DFT results

C49 zirconium disilicide, uniaxial strain ∥ [100]: +2.25% | r²SCAN | longest distance from Zr to its first shell of neighbours: 3.000 Å | mean transverse strain: -0.588 %
Ba4CaO5 (space group I4/m) | rigid-ion Morse (force field) | bulk modulus: 63 GPa
KLiCdS2 (space group C2/m) | SevenNet-0 (machine-learned potential) | shear modulus (Hill average): 11.18 GPa | Young's modulus (Hill average): 29.52 GPa | Poisson's ratio (Hill average): 0.321 | longitudinal speed of sound in a polycrystal: 3.825 km/s | transverse speed of sound in a polycrystal: 1.965 km/s | elastic Debye temperature: 222.5 K
V₄W₅ (space group I4/mmm, #139) | PET-OMat-S (machine-learned potential) | formation energy: -0.07 eV per atom
Pb4Sn2Se5Te (space group P3m1), +2.4% shear strain between [1-100] and [11-20] | GGA-PBEsol | energy relative to the unstrained cell: 1.625 meV/atom | shear stress: 0.760 GPa
Zr₂Au₄Ag₃ (space group C2/m, #12) | HSE | calculated band gap: 0.00 eV
Br3F (space group Cmc21), at 2 GPa | sX-LDA | calculated smallest direct gap: 2.639 eV | hole mass (harmonic mean over directions): 1.871 m_e
TiNi5Cu2 (space group I4/mmm), -1.6% biaxial strain in the (001) plane | r²SCAN | strain normal to the (001) plane: 2.270 %
Ta₄N₅ (space group I4/m, #87), uniaxial strain ∥ [100]: -4.5% | CHGNet 0.3.0 (machine-learned potential) | volume: 11.2 Å³ per atom
Ni₃Cu₂Ga (space group Cmmm, #65), uniaxial strain ∥ [001]: +2% | r²SCAN | density of states within about 0.2 eV of the Fermi level: 0.555 states/eV per atom | energy relative to the unstrained cell: 0.893 meV/atom | uniaxial stress, positive in tension: 1.245 GPa
CaZnBiSb (space group I4/mmm, #139) | GGA-PBEsol | formation energy: -0.48 eV per atom
Ti₂Nb₂WRu₃ (space group I4mm, #107) | LDA (remark: doubtful: it includes the strain energy of another functional's geometry) | formation energy: -0.39 eV per atom
Ru₃PtAl₄ (space group R-3m, #166), ε_biax = +1.5% in the (0001) plane | GGA-PBEsol | energy relative to the unstrained cell: 7.659 meV/atom | mean in-plane stress, positive in tension: 6.210 GPa
Ta₈Ge (space group I4/mmm, #139), at the lattice parameters of Ta₈Sn | HISS | density of states within about 0.2 eV of the Fermi level: 0.616 states/eV per atom
Ir₄Zn₃In₃ (space group P2/m, #10) | SCAN | calculated band gap: 0.00 eV
Hf₅Ni₃ (space group P4/mmm, #123) | PET-OMat-S (machine-learned potential) | elastic constant C44: 50.44 GPa | Poisson's ratio (Hill average): 0.349 | longitudinal speed of sound in a polycrystal: 3.850 km/s | transverse speed of sound in a polycrystal: 1.855 km/s | elastic Debye temperature: 239.0 K
Ni9AuBi2 (space group P4/mmm) | GGA-PBEsol | magnetic moment: 0.07 μB per atom
Zr₂Mo₂CN₃ (space group Imm2, #44), uniaxial strain ∥ [010]: +1% | r²SCAN | density of states within about 0.2 eV of the Fermi level: 0.428 states/eV per atom | energy relative to the unstrained cell: 1.857 meV/atom | uniaxial stress, positive in tension: 5.418 GPa
VMo2TaSe8 (space group P3m1) | LDA | density of states within about 0.4 eV of the Fermi level: 0.353 states/eV per atom | spin polarisation near the Fermi level: -5.19 % | largest spin moment on one atom: 0.727 μB
Ba₅Hf₄Te₁₃ (space group I4/mmm, #139) | MACE-MPA-0 (machine-learned potential) | lowest optical phonon at the zone centre (negative if imaginary): -42.26 cm⁻¹
CuBiO₂ (space group P2₁/m, #11), ε_biax = -0.75% in the (001) plane | GGA-PBEsol | volume: 15.8 Å³ per atom
CrMn₂Pt (space group Fm-3m, #225) | GGA-PBEsol (remark: doubtful) | lowest optical phonon at the zone centre (negative if imaginary): 192.4 cm⁻¹
Mo4GeC2As (space group P-6m2), on the lattice of Cr4GeC2As | HSE | density of states within about 0.2 eV of the Fermi level: 0.437 states/eV per atom
CaPdGa (space group P2₁/c, #14), ε_biax = +3% in the (100) plane | r2SCAN+D3(BJ)-ATM | volume: 21.0 Å³ per atom
MnPt₇ (space group I4/mmm, #139) | MACE-MPA-0 (machine-learned potential) | elastic constant C44: 89.02 GPa | Poisson's ratio (Hill average): 0.363 | longitudinal speed of sound in a polycrystal: 4.235 km/s | transverse speed of sound in a polycrystal: 1.966 km/s | elastic Debye temperature: 264.9 K
ordered MnTe₀.₃₇₅Se₀.₆₂₅ (space group Cm, #8) | rVV10 (remark: not the ground state) | mean distance from the Mn site to its first shell of neighbours: 2.555 Å
CdGeTeO₆ (space group P-31m, #162), ε_biax = -1.5% in the (0001) plane | HSE06+D3(BJ) | density of states within about 0.4 eV of the Fermi level: 0.409 states/eV per atom
Ga₃AlNP₃ (space group Pmm2, #25) | HSEsol | calculated band gap: 1.35 eV
PbCu₃InS₄ (space group Ama2, #40), at the lattice parameters of BaCu₃InS₄ | r2SCANh | onset of strong absorption (10 per μm): 2.286 eV | reflectance at 589 nm: 31.58 % | refractive index at 589 nm: 3.537 | extinction coefficient at 589 nm: 0.307 | refractive index at 193 nm: 2.186 | extinction coefficient at 193 nm: 1.948
ZrW₂MoSe₃S₅ (space group Pm, #6) | optB88-vdW | density of states within about 0.4 eV of the Fermi level: 0.299 states/eV per atom
MoNi₇ (space group P-6m2, #187), ε_biax = -1% in the (0001) plane | r²SCAN | strain normal to the (0001) plane: 0.731 %
RhNi₂Sn (space group P4/mmm, #123) | LDA (remark: doubtful: the smearing may have much effect on the result) | magnetic moment: 0.00 μB per atom